DFT results

crystal	case	method	remark	result
amorphous HfO2 with 6.7 OH per nm²	reaction [C2H5O]* + HfCl4 → Cl* + [C2H5O]HfCl3 at a full inhibitor layer of ethanol (bound by EtOH + OH* → C2H5O* + H2O; 5.9 per nm²), 1.19 nm² cell	rev-vdW-DF2//r2SCAN+rVV10	not checked against measurements; in the adsorbed product the ligand only bridges to the surface; one patch of a glass that a learned potential made	reaction energy before product desorption, relative to the separated reactants -0.74 eV
the reaction cyclo[CH(SiI)CHCHCHCH]* → (Cp)* + SiI* on Si-terminated NiSi2(111)	-	r2SCAN+rVV10//rev-vdW-DF2	not checked against measurements	reaction energy relative to isolated adsorbed species, without coadsorbate interactions 0.33 eV
Si(111), with one H on each top Si atom	etch step (*Si)3SiBr + Br2(g) → (*Si)2SiBr2 + *SiBr (Br2 breaking the Si-Si back bond), 1.15 nm² cell	rev-vdW-DF2//r2SCAN+rVV10	not checked against measurements; a ligand bridges two atoms, which the equation doesn't show; other bonds change too	reaction energy from separated reactants to product 0.86 eV
the reaction RuH(PF2)(PF3)* → Ru(PF2)(PF3)* + H* on Ru(0001)	-	optB88-vdW//rev-vdW-DF2	this method puts whole depositions too far uphill	reaction energy relative to isolated adsorbed species, without coadsorbate interactions -0.15 eV
reaction Ti(N(CH3)2)2(NH)Cl* → Ti(N(CH3)2)2(HCl)N* on N/Ti-terminated TiN(100)	-	RPBE//rev-vdW-DF2	this method puts whole depositions too far uphill	reaction energy relative to isolated adsorbed species, without coadsorbate interactions 4.68 eV
reaction C2* → 2 C* on N-terminated ε-TaN(10-11)	-	RPBE//rev-vdW-DF2	not checked against measurements	reaction energy relative to isolated adsorbed species, without coadsorbate interactions 0.95 eV
model native oxide of Cu: Cu2O(100), bridging OH coverage 5.6 per nm²	reaction O-H* + Mo(cht)(CO)3 → O-Mo(CO)3(cht·H)* (Mo(cht)(CO)3 = tricarbonyl(cycloheptatriene)molybdenum), cell footprint 1.43 nm²	rev-vdW-DF2//r2SCAN+rVV10	not checked against measurements	reaction energy before product desorption, relative to the separated reactants -0.34 eV
loss of one O atom from adsorbed HCOOH to the Rh(111) surface, leaving CHOH* and O*, at a CO precoverage of 9.9 per nm²	1.01 nm² of surface per periodic cell	rev-vdW-DF2	not checked against measurements	reaction energy relative to isolated adsorbed species, without coadsorbate interactions 1.08 eV
*Al(C2H5)2Cl → *Al(C2H5)2 + *Cl on the Al/Sc-terminated Al3Sc(111) facet	-	optB88-vdW//rev-vdW-DF2	this method puts whole depositions too far uphill	reaction energy relative to isolated adsorbed species, without coadsorbate interactions -0.02 eV
splitting of AlH(CH3)2F* into AlH(CH3)F* + CH3* on the mixed aluminum/iridium-terminated IrAl(110) surface	-	r2SCAN+rVV10//rev-vdW-DF2	this method puts whole depositions too far uphill; a bond is so stretched that an adsorbate may be little more than its pieces	reaction energy relative to isolated adsorbed species, without coadsorbate interactions -0.26 eV
the reaction CH3CHCHC* → CH2CHCHC* + H* on Si-terminated TiSi(210) (axes b < c < a)	-	optB88-vdW//rev-vdW-DF2	not checked against measurements	reaction energy relative to isolated adsorbed species, without coadsorbate interactions 0.43 eV
elementary step C2H4* → CH2CH* + H* on the Al-terminated (110) surface of γ-TiAl	-	RPBE//rev-vdW-DF2	not checked against measurements	reaction energy relative to isolated adsorbed species, without coadsorbate interactions -0.70 eV